Calculated properties

formula; space group; system; method; remark; result
Li2AgSn; F-43m; (110) surface, 4.7 Å film; PBEsol; -; electronic density of states near the Fermi level (within about 0.2 eV) 0.415 states/eV per atom
WPb₂(0001) surface; No. 180; slab thickness = 12.6 Å; PBE; -; electronic density of states near the Fermi level (within about 0.2 eV) 0.695 states/eV per atom
HfTiSi4; C2/m; (001) surface, 7.2 Å film; PBE; -; electronic density of states near the Fermi level (within about 0.2 eV) 0.386 states/eV per atom
CaZrCo₄Si₄(010) surface; No. 12; slab thickness = 5.7 Å; PBE; -; electronic density of states near the Fermi level (within about 0.2 eV) 0.765 states/eV per atom
Ni₂In₃(0001) surface; No. 164; slab thickness = 10.7 Å; r²SCAN+SOC; -; electronic density of states near the Fermi level (within about 0.2 eV) 0.474 states/eV per atom
B2 ScAg(110) surface; -; slab thickness = 12.2 Å; PW91; -; electronic density of states near the Fermi level (within about 0.2 eV) 1.042 states/eV per atom
rocksalt ZrC(001) surface; -; slab thickness = 4.7 Å; LDA; -; electronic density of states near the Fermi level (within about 0.2 eV) 0.107 states/eV per atom
TiB(001) surface; No. 62; slab thickness = 11.3 Å; r2SCAN; -; electronic density of states near the Fermi level (within about 0.2 eV) 0.601 states/eV per atom
TiSnSe₄; No. 10; nanosheet, 2 ML; LDA; -; electronic density of states near the Fermi level (within about 0.2 eV) 0.233 states/eV per atom
ZrTaIr₂Si₂(100) surface; No. 31; slab thickness = 7.8 Å; PBE; -; electronic density of states near the Fermi level (within about 0.2 eV) 0.698 states/eV per atom
MnAu₂(001) surface; No. 139; slab thickness = 4.3 Å; PBEsol; -; "electronic density of states near the Fermi level (within about 0.2 eV) 0.420 states/eV per atom; spin polarization near the Fermi level -23.43 %; largest local magnetic moment (spin contribution) 3.965 μB"
NiCuAl; Cm; (010) surface, 8.2 Å film; PBE; -; electronic density of states near the Fermi level (within about 0.2 eV) 0.568 states/eV per atom
PdSn; -; (100) film, about 9 Å thick, with Ge for the outermost Sn; PBE; -; electronic density of states near the Fermi level (within about 0.2 eV) 0.421 states/eV per atom
Mo(110) surface; No. 229; slab thickness = 11.1 Å; PBEsol; -; electronic density of states near the Fermi level (within about 0.2 eV) 0.826 states/eV per atom
ZrMo₂N₃(010) surface; No. 36; slab thickness = 7.5 Å; PBEsol; -; electronic density of states near the Fermi level (within about 0.2 eV) 0.578 states/eV per atom
TiNb₂CN₂(110) surface; No. 107; slab thickness = 6.6 Å; rev-vdW-DF2; -; electronic density of states near the Fermi level (within about 0.2 eV) 0.441 states/eV per atom
CaInAl₂As; No. 156; -; revPBE; -; electronic density of states near the Fermi level (within about 0.2 eV) 0.387 states/eV per atom
lacunar spinel GaTa₄Se₈(001) surface; -; slab thickness = 5.2 Å; r2SCAN; -; electronic density of states near the Fermi level (within about 0.2 eV) 0.618 states/eV per atom
GaSb(110) surface; No. 123; slab thickness = 5.8 Å; PBEsol+D3(BJ); doubtful; electronic density of states near the Fermi level (within about 0.2 eV) 0.352 states/eV per atom
Fe₃CoB₂(110) surface; No. 42; slab thickness = 3.5 Å; r2SCAN; -; "electronic density of states near the Fermi level (within about 0.2 eV) 0.530 states/eV per atom; spin polarization near the Fermi level -43.08 %; largest local magnetic moment (spin contribution) 2.627 μB"
HfMoN₂(112̄0) surface; No. 187; slab thickness = 8.8 Å; r2SCAN; -; electronic density of states near the Fermi level (within about 0.2 eV) 0.446 states/eV per atom
hexagonal ReB2; P63/mmc; (10-10) surface, 10.0 Å film; PBE; -; electronic density of states near the Fermi level (within about 0.2 eV) 0.269 states/eV per atom
ThSb₂(100) surface; No. 129; slab thickness = 10.9 Å; r2SCAN; -; electronic density of states near the Fermi level (within about 0.2 eV) 0.483 states/eV per atom
rocksalt InN(110) surface; -; slab thickness = 9.8 Å; LDA; -; electronic density of states near the Fermi level (within about 0.2 eV) 0.148 states/eV per atom